1. Ca₉Sr₃N₈ (space group R3̄), ion: Ca, by: vacancy, directions: 1: r2SCAN+U (on a learned potential's structures, which DFT didn't relax again where its forces were small, with any size correction from that potential's own relaxations) V_Ca hopping barrier E_mig for the easiest percolating pathway 1.10 eV